We ran r²SCAN (on a learned potential's structures, which DFT didn't relax again where its forces were small, with any size correction from that potential's own relaxations) on CaIn2O4 [Fd-3m] (ion: Ca, by: vacancy, directions: 1) and found that its activation energy for calcium vacancy hopping is 0.52 eV. When Ra2CaF6 [P-3] (ion: Ca, by: vacancy, directions: 1) is calculated with r²SCAN (on a learned potential's structures, which DFT didn't relax again where its forces were small, with any size correction from that potential's own relaxations), the activation energy for calcium vacancy hopping is 0.56 eV.